Calculated properties

SbSeO (I4/mmm); GGA-PBEsol (remark: without LO-TO splitting); highest-frequency Γ mode without LO–TO splitting 375 1/cm
Ca2Sc3GaB4O14 (No. 146); SevenNet-0 (machine-learned potential) (remark: without LO-TO splitting); highest-frequency Γ mode without LO–TO splitting 1216 1/cm